compound, symmetry, case, method, result
TiSnS2Te2, P3m1, -, PBEsol+SOC, density of states N(E) averaged over approximately EF ± 0.2 eV 0.301 states/eV per atom
Pd4PtAg4, I4/mmm, "+2% uniaxial strain along [001], other dimensions held", PBEsol, density of states N(E) averaged over approximately EF ± 0.2 eV 0.549 states/eV per atom; ΔE vs. the undeformed cell 3.888 meV/atom; uniaxial stress (tension positive) 3.937 GPa
Mg2ScSn, P4/mmm, -, vdW-DF-cx, density of states N(E) averaged over approximately EF ± 0.2 eV 0.380 states/eV per atom; mean Fermi speed 6.299 10⁵ m/s
Zr2Ag3, P4/nmm, -1% biaxial strain in the (100) plane, PBEsol, density of states N(E) averaged over approximately EF ± 0.2 eV 0.620 states/eV per atom; ΔE vs. the undeformed cell 0.874 meV/atom; mean in-plane stress σ∥ (positive = tensile) -0.763 GPa
BaPdZn2, R3m, -, PBEsol, density of states N(E) averaged over approximately EF ± 0.2 eV 0.581 states/eV per atom; mean Fermi speed 5.212 10⁵ m/s; isotropic shear modulus μ (Hill approximation) 18.52 GPa; polycrystalline Young's modulus (Hill) 49.64 GPa; elastic stiffness coefficient c11 107.4 GPa; elastic stiffness coefficient c12 56.76 GPa
Ag5Sn, P-62m, -, TM, density of states N(E) averaged over approximately EF ± 0.2 eV 0.323 states/eV per atom
L21 GdPd2In, -, -, BEEF-vdW, density of states N(E) averaged over approximately EF ± 0.2 eV 0.631 states/eV per atom; mean Fermi speed 5.797 10⁵ m/s; spin polarization near the Fermi level -5.90 %; maximum site-projected spin moment 6.789 Bohr magnetons
MoO2I2, C2/c, -, rev-vdW-DF2, density of states N(E) averaged over approximately EF ± 0.2 eV 0.204 states/eV per atom
ZnSnTe2, R-3m, -, WC, density of states N(E) averaged over approximately EF ± 0.2 eV 0.212 states/eV per atom
ScPt2Ga, P4/mmm, -, HSE12, density of states N(E) averaged over approximately EF ± 0.2 eV 0.243 states/eV per atom; mean Fermi speed 9.283 10⁵ m/s; isotropic shear modulus μ (Hill approximation) 60.48 GPa; polycrystalline Young's modulus (Hill) 162.2 GPa; elastic stiffness coefficient c11 222.2 GPa; elastic stiffness coefficient c12 169.6 GPa
Mg2ScPt3, P4/mmm, -, HSE12, density of states N(E) averaged over approximately EF ± 0.2 eV 0.211 states/eV per atom
ZrAlGa2, P4/mmm, on the lattice of ZrZnGa2, HSE06, density of states N(E) averaged over approximately EF ± 0.2 eV 0.413 states/eV per atom; mean Fermi speed 7.796 10⁵ m/s